DFT results

dissociative electron ionisation of an isolated PCl₄ molecule giving neutral PCl₃, Cl⁺ and 2 outgoing electrons / r²SCAN-D4//ωB97X-D3(BJ) (remark: not checked against measurements) / E_th (thermochemical, 0 K) 14.25 eV
Pt (Fm3̄m, no. 225), freestanding 4.98-nm-thick (111)-oriented thin film, 22 ML thick / r²SCAN on rescaled PBEsol geometries / DOS at E_F 1.98 states/(eV atom)
amorphous In-Zn-O with In:Zn = 1:2, O atom (bonded to 3 In and 1 Zn; to 2 In and 2 Zn without the defect; 3.84 Å from the defect) at interstitial H (charge +1; as a hydroxyl; nearest metals Zn at 2.5 Å, Zn at 2.5 Å, In at 2.7 Å, In at 2.9 Å and Zn at 3.1 Å) / HSE06 on r²SCAN geometries (remark: such values missed their lab check; a learned potential made the glass; includes a lasting rearrangement of the glass) / nuclear quadrupole coupling constant C_Q of ¹⁷O 3.04 MHz
InGaZnO₄ (P2/m, no. 10), hafnium-for-indium substitution (HfIn), Ga and Zn ordered in rows, charge +1, on the In site with 6 O at 2.17 to 2.23 Å, atom: O with 2 Ga at 1.86 to 2.06 Å and 2 Zn at 2.04 Å, 5.0 Å from the defect / HSE06 ΔSCF on r²SCAN geometries (remark: such values missed their lab check) / O 1s XPS chemical shift vs. the equivalent site in the defect-free crystal 0.73 eV / O 1s core-level shift with respect to the site-averaged pristine bulk value 0.79 eV
the transition state of the gas-phase protolysis Mo(N(CH3)2)4 + HCl → Mo(N(CH3)2)3Cl + HN(CH3)2, singlet path / ωB97X-D3(BJ) / forming H–N bond length 4.16 Å / Mayer bond order of the developing hydrogen–nitrogen bond 0.00
reaction Rh(EtCp)(cod)(g) + 15 HCOOH(g) → Rh(s) + 30 CO(g) + 51/2 H2(g), cod: 1,5-cyclooctadiene / rev-vdW-DF2 (remark: this method missed its lab check, putting depositions too far uphill) / electronic energy change of the reaction, ΔE 38.03 eV / reaction free energy at 200 °C with each gas at 1 bar 5.03 eV / reaction free energy at 300 °C with each gas at 1 bar -0.47 eV / reaction free energy at 400 °C with each gas at 1 bar -6.00 eV
H⁻ production by DEA to gas-phase ReO₂H with ReO₂ as the neutral fragment / r²SCAN-D4//ωB97X-D3(BJ) (remark: not checked against measurements; a ground state's spin is unsure) / E_th (thermochemical, 0 K) 2.61 eV
V_N in a TiN(001)/a-HfO₂/TiN(001) stack, interface 1, first electrode layer from the oxide, 5 titanium neighbours, N = 8.6×10¹³ cm⁻² / HSE (remark: one site in one model; only its sign was checked against measurements) / Δφ_bn (positive if EWF rises) -0.06 eV
(101̄4) surface of MgCl₂, reaction MgH* + Cl* → Mg vacancy + MgHCl(g) at a top Mg atom (originally bonded to 5 Cl), 1.56 nm² slab cell / rev-vdW-DF2//r²SCAN+rVV10 (remark: not checked against measurements) / etch product desorption energy 2.69 eV
bare Ru(0001), reaction AlMe3 → AlMe2* + Me* (AlMe3 = trimethylaluminium) at a full inhibitor layer of butanethiol (bound by BuSH → C4H9S* + ½ H2; 5.7 per nm²), 1.57 nm² cell, gas at 10 Pa / transition-state theory on r²SCAN+rVV10 (remark: not checked against measurements; from a constrained structure, not a true saddle; the inhibitors move aside, over an unknown barrier; the product can fall back, so it assumes a further step that takes 1 s; the top may be a constrained point on the way into the layer; with estimated vibrations) / log10(r_net / s⁻¹) per site at 150 °C, competing reactions neglected -16.6 / log10(r_net / s⁻¹) per site at 250 °C, competing reactions neglected -14.6 / log10(r_net / s⁻¹) per site at 350 °C, competing reactions neglected -14.5
α-cristobalite SiO2(101) with 4.9 single silanols per nm², reaction O-MoCl4* + BEt3 → O-MoEtCl3* + BEt2Cl (ligand swap with a co-reactant; following O-H* + MoCl5 → O-MoCl4* + HCl; the grafted Mo is bonded to one O of the surface), 1.63 nm² cell / transition-state theory on r²SCAN+rVV10 (remark: not checked against measurements) / common logarithm of the rate constant in s⁻¹ for the adsorbed reactant to cross the barrier at 100 °C 2.2 / common logarithm of the rate constant in s⁻¹ for the adsorbed reactant to cross the barrier at 200 °C 4.0 / common logarithm of the rate constant in s⁻¹ for the adsorbed reactant to cross the barrier at 300 °C 5.1 / common logarithm of the rate constant in s⁻¹ for the adsorbed reactant to cross the barrier at 400 °C 5.9
O_i near the a-SiO₂/a-InGaZnO₄ interface, depth of 1.6 Å in amorphous SiO₂ from interface 2, 2 O neighbor(s) in charge state +2, 2 Si neighbor(s) in charge state -2 / TASK (remark: one site in one model; shallow levels aren't counted; the defect moves or rebonds away from this site) / q(E_F = E_VBM), a-InGaZnO₄ 0.00 e / stable charge q with the Fermi energy at the amorphous InGaZnO₄ conduction-band edge -2 e
gaseous Zn(OSiMe3)2⁺, doublet, cation of: bis(trimethylsiloxo)zinc / ωB97X-D3(BJ) / Zn partial atomic charge (Hirshfeld) 0.73 e / least positive Hirshfeld charge on one trimethylsiloxo ligand -0.24 e / most positive Hirshfeld charge on one trimethylsiloxo ligand 0.51 e / Hirshfeld spin density on Zn 0.01 / lowest Hirshfeld spin population on one trimethylsiloxo ligand 0.00 / highest Hirshfeld spin population on one trimethylsiloxo ligand 0.99
amorphous SiBCN with 8% H (modelled as Si28B24N54C8H10), reaction B-N + HF → B-F + H-N of one molecule with one B-N bond, at one 1.45 Å bond picked for a low transition state and for a low product, with the attacked B bonded to 3 N, and the leaving N to 1 H and 2 B at angles of 104° and 118° to the bond, with the molecule beside it, before it reacts / r²SCAN+rVV10 (remark: the glass is a bond-switching model) / Bader charge on the attacked B atom 2.29 e / Bader charge on the leaving N atom -1.99 e / partial charge (Bader) on the molecule's F -0.80 e / Bader charge of the transferred hydrogen 0.73 e
the gas-phase reaction PH3 + NH3 → PH2(NH2) + H2 / ωB97M(2)//PBE0-D3(BJ) (remark: not checked against measurements; the barrier from the reactants' complex may be much higher) / ΔH‡ (298 K), one step, relative to separated reactants 266.0 kJ/mol
monoclinic HfO₂ (P2₁/c, no. 14), ruthenium-for-hafnium substitution (RuHf), spin state with total moment 2 μB for defect charge 0 and 1 μB for defect charge -1 / r²SCAN (remark: such energies were too low in their lab check) / classical (Franck-Condon) emission energy for radiative electron capture at charge 0 1.58 eV / Franck-Condon photoionization energy for electron release from charge -1 3.13 eV
rutile SnO₂, carbon-for-tin substitution (CSn), charge state 0, off-center C resembling a vacancy-interstitial pair, defect density 1e20 cm⁻³ / HSE06 (partly with r²SCAN force constants) + T-matrix and Boltzmann transport (remark: the same calculation in r2SCAN missed its lab check) / average inverse relaxation time for phonon-defect scattering at 1.5 THz (force-constant change ΔK only) 9.5 ns⁻¹ / average inverse relaxation time for phonon-defect scattering at 2 THz (force-constant change ΔK only) 48 ns⁻¹ / average inverse relaxation time for phonon-defect scattering at 3 THz (force-constant change ΔK only) 180 ns⁻¹ / average inverse relaxation time for phonon-defect scattering at 4 THz (force-constant change ΔK only) 140 ns⁻¹ / average inverse relaxation time for phonon-defect scattering at 6 THz (force-constant change ΔK only) 190 ns⁻¹ / average inverse relaxation time for phonon-defect scattering at 8 THz (force-constant change ΔK only) 130 ns⁻¹
the gas-phase dissociation CuCl(vtms) → Cu(vtms) + Cl, vtms: vinyltrimethylsilane / PBE0-D3(BJ)//ωB97X-D3(BJ) (remark: not checked against measurements) / bond dissociation energy at 0 K 5.10 eV
an isolated pair of neutral N and Zr atoms, lowest electronic state found, classical scattering by the repulsive part of the potential, by centre-of-mass energy / scalar-relativistic MP2 (remark: not checked against measurements; less sure, as one determinant describes the pair poorly) / momentum transfer cross-section σ_mt at a collision energy of 100 eV 2.50 Å² / momentum transfer cross-section σ_mt at a collision energy of 300 eV 1.53 Å² / momentum transfer cross-section σ_mt at a collision energy of 1000 eV 0.730 Å²
monoclinic (P21/c) HfO2 with Zr on 25% of the cation sites, with the dopants filling adjacent cation planes in turn, normal to the polar phase's c axis, stress-free, Hf24Zr8O64 cell / r²SCAN (remark: not checked against measurements) / energy relative to the polar o-phase (Pca2_1) -58.6 meV per formula unit
MoCl₅_ads + Si(CH₃)₃_ads → MoCl₄_ads + SiCl(CH₃)₃_ads over Mo(110) / optB88-vdW//rev-vdW-DF2 (remark: this method puts whole depositions too far uphill) / ΔE of reaction with adsorbates at infinite separation 0.04 eV
amorphous In-Ga-Zn oxide (In:Ga:Zn = 4:2:3), O atom (bonded to 4 In at 2.18 to 2.21 Å), defect-free, quenched sample 4 / r²SCAN with semicore states (remark: such values missed their lab check; a learned potential made the glass) / nuclear quadrupole coupling constant C_Q of ¹⁷O 1.47 MHz
isolated In atom on defective free-standing ML 1H-MoTe₂ (one V_Te, upper Te sublayer), at the saddle point for penetration through the sheet / r²SCAN+rVV10 / height relative to the layer mid-plane (negative below) -1.55 Å / q_Bader(In) 0.32 e / m_Hirshfeld(In) 0.01 μ_B / N↑ − N↓ 1 μ_B / shortest indium–molybdenum distance 2.56 Å / shortest indium–tellurium distance 2.59 Å
gaseous InBr2(CO), name: dibromo(carbonyl)indium / ωB97M-V//ωB97X-D3(BJ) (remark: not checked against measurements) / adiabatic IE 7.44 eV